Calculated properties

Bi3 Mn1 Tb5 in P6$_3$/mcm, No. 193; PBE; ΔE$_f$ -0.48 eV/atom
Ga1 In1 Se2 Te1 in R3m, No. 160, at p = 2 GPa; PBE+D3(BJ); ΔV/V -3.891 %
Co3 Ni1 Si8 in I4/mmm, No. 139, +2.25% biaxial strain parallel to (001); GFN1-xTB (tight binding); mean atomic volume 14.1 A^3/atom
Al1 B3 N4 in P3m1, No. 156, under biaxial strain of +2% in the (11$\bar{2}$0) plane, other dimensions fixed; HSE06; calculated bandgap 4.79 eV
ordered Sn$_{0.5}$Ge$_{0.5}$ in P6$_3$mc, No. 186, [11$\bar{2}$0] axis strained uniaxially by -0.8%; PBE; mean atomic volume 29.8 A^3/atom
Co1 Ni3 Si8 in Pmmm, No. 47, +1.12% [001]/[100] shear strain; LDA (remark: doubtful: the result may have an error that comes from the set-up or the analysis); maximum first-shell bond length around silicon 2.687 Å
Mn4 O7 Sr1 Tb1 in Cc, No. 9; PBE+U; mean atomic volume 14.3 A^3/atom
WMoO6 in Fm-3m; MACE-MPA-0 (machine-learned potential); mean atomic volume 14.3 A^3/atom